Formula & Case & Theory & Hydrogen–oxygen bond distance in the defect center [Å] & Average Na–O bond length over 3 bonds to the defect Na [Å] & net μ$_{spin}$ [Bohr magnetons] \\
\hline
romarchite (SnO) & (H$_\text{i}$–Na$_\text{Sn}$) defect complex, charge 0, C1 symmetry & r²SCAN & 0.982 & 2.264 & 0 \\